Computed values

Q: What does DFT-PBE give for lutetium nickel borocarbide (space group I4/mmm)?
A: The N(E) within ~0.2 eV of EF is 0.507 states/eV per atom.

Task: estimate the PBE+SOC result for a sheet of MoSSe.
Answer: calculated direct band gap 1.583 eV

Task: estimate the HSE06@PBE result for 6H-zinc monosulfide (space group P63mc) ((0001) biaxial strain, ε = +1.6%).
Answer: calculated direct band gap 3.238 eV
In the lab, unstrained ZnS (6H, P63mc) shows a band gap of 3.84 eV.

Q: What does DFT-PBE give for B2 lithium auride ([001], [110] shear strain component = +1.5%) (remark: doubtful)?
A: The avg. Fermi velocity vF is 8.856 10⁵ m/s.

Task: estimate the GFN1-xTB (tight binding) result for fluorite titanium(IV) oxide.
Answer: calculated direct band gap 0.562 eV
Measurements on TiO2 (anatase, I41/amd) find a smallest direct gap of 3.5 eV.

Q: What does PBE+D3(BJ) give for ordered WSe1.25Te0.75 (space group P3m1) (-2.25% strain applied along the [1-100] axis) (remark: doubtful: the gap is so narrow that the bands may be inverted)?
A: The effective mass of electrons is 0.54 mₑ.

Q: What does MACE-MPA-0 (machine-learned potential) give for Ag2MnSnS4 (space group I-42m)?
A: The bulk modulus is 52 GPa.

Q: What does r2SCAN+rVV10 give for MoCrS4 (space group P-6m2) (+1.2% biaxial strain in the (0001) plane)?
A: The strain energy per atom is 4.203 meV/atom and the average of the two in-plane principal stresses (tension taken as positive) is 3.208 GPa.